Computed values

When the reactant complex of the gas-phase addition MoO2(acac)2 + BH3 → MoH(O)(BH2O)(acac)2 (singlet; acac: acetylacetonate) is calculated with PW6B95-D3(BJ)//ωB97X-D3(BJ) (remark: not checked against measurements), the enthalpy minus the summed enthalpies of the isolated reactants, all at 298 K is -88.6 kJ mol⁻¹.

We ran DFT (r2SCAN) on interstitially incorporated Zn in amorphous Ru46W28N26 (relaxation started from the biggest holes in the network, averaged over sites) (remark: a learned potential made the glass) and found that its QTAIM charge of Zn at the saddle point of the hop with the smallest migration barrier is 0.56 e, its volume of the Bader basin of Zn at the easiest hop's saddle is 11.4 Å^3, its μ(Zn) at the saddle point, lowest-barrier hop is 0 μ_B and its nearest-neighbour distance of Zn at the saddle point of the lowest-barrier hop is 2.13 Å.

We ran r²SCAN on HSE06 geometries on substitutional La on the Zr site adjacent to a H interstitial defect (La_{Zr}–H_{i}) in zirconium orthosilicate [No. 141] (charge -1, spin 1/2, about C1 symmetry, nucleus: O with 1 Si at 1.60 Å and 2 Zr at 2.15 to 2.20 Å, 2.15 Å from the atom with the most spin) (remark: this charge is never the stable one; the sign means little, as η is near 1) and found that its oxygen-17 quadrupole coupling constant (QCC) is -2.53 MHz.

We ran DFT (PBEsol) on Mo migration by the interstitial mechanism in zinc-blende GaAs [F-43m] (path: the lowest for long-range travel, charge 0) (remark: a change of spin could lower the barrier; the same calculation in r2SCAN missed its lab check) and found that its migration volume (positive if pressure raises the barrier) is 18.8 Å^3, its strain derivative of the migration barrier for biaxial strain in the (001) plane (tensile positive), minimum over orientations is -108 meV/%, its strain derivative of the migration barrier for biaxial strain in the (001) plane (tensile positive), maximum over orientations is -53 meV/%, its smallest signed change in migration barrier per unit tensile strain over all orientations, uniaxial stress along [110] is -66 meV/% and its highest change in migration barrier per unit tensile strain over all orientations, uniaxial stress along [110] is -13 meV/%.

We ran rev-vdW-DF2 on Al(N(CH3)2)Cp adsorbed on Al-terminated D023-ZrAl3(110) (remark: this method missed its lab check) and found that its formation energy referenced to solid Al and gas-phase CH4, NH3 and H2 is 5.31 eV.

We ran DFT (LDA) on α-PbO2-type TiO2 co-doped with 1 Y on Ti sites and 1 Cl on O sites in 16 formula units (lowest-energy configuration found, zero stress) (remark: the same calculation in r2SCAN+rVV10 missed its lab check; the rutile cell can't hold a distortion that may lower it; the α-PbO2-type cell is partly reconstructed; these methods wrongly put other TiO2 phases below rutile; the α-PbO2-type cell's phonons weren't tested) and found that its energy difference ΔE relative to the rutile structure is -30.7 meV per formula unit.

We ran hybrid DFT (HSE06) on O_i near the a-ZrO2/a-Al2O3 interface (layer: amorphous Al2O3, distance from interface 1: 4.9 Å, bonded atoms: 2 Al + 1 O (charge +2), 4 Al (charge -2)) (remark: one site in one model; not converged with the cell's size; this method missed its lab check) and found that its U_eff (q = +1) is 0.84 eV.

We ran ωB97X-D3(BJ) on gaseous BBr3(NHMe2)⁻ (doublet, in loosely held pieces, anion of: tribromo(dimethylamine)boron) and found that its zero-point energy correction is 2.781 eV.

When an O vacancy with added NH near the interface of amorphous SiO2 on amorphous InGaZnO4 (1.6 Å into the amorphous SiO2 from interface 1) is calculated with DFT (r2SCAN) (remark: one site in one model; one charge is only metastable; the passivant doesn't stay bonded at the defect; the same calculation in HSE06 missed its lab check), the E(+1/0) − EV, with EV of amorphous InGaZnO4 is -1.06 eV.

When a vacuum-separated Hf0.5Zr0.5O2 (101) slab containing 6 cation planes and constructed from the tetragonal structure (space group P42/nmc) (indexed on a 3.6 × 3.6 × 5.2 Å cell, Hf and Zr in alternate planes, bare, doped with 1 N for O and 1 F for O per 45 Å² cell, dopants in the second cation layer) is calculated with r²SCAN on r²SCAN+rVV10 geometries (remark: not checked against measurements; the doped film is only metastable), the solution energy of nitrogen for host + HF + NH3 → N-doped host + H2O is 1.432 eV per N and the vacuum-level step change ΔΔE_vac (doped minus undoped, dopant side minus opposite side) is -0.82 eV.

We ran ωB97M-V/SMD//B3LYP-D4 on Si-H bond breaking by aqueous NH2O⁻ etchant on silicon (Si(SiH3)(OH)2-H cluster model) (3 extra explicit H2O, [etchant] = 1 M, associative pathway) (remark: this method missed its lab check) and found that its ΔG of the product complex vs. separated reactants (25 °C) is -100.5 kJ mol⁻¹.

We ran optB86b-vdW on an antiparallel bilayer of MgCl2 sliding from AbC AcB to AbC BaC stacking (sites lettered from the bottom, anions in capitals) (remark: the same calculation in r2SCAN+rVV10 missed its lab check) and found that its shear domain wall thickness in the FK model is 3.56 nm.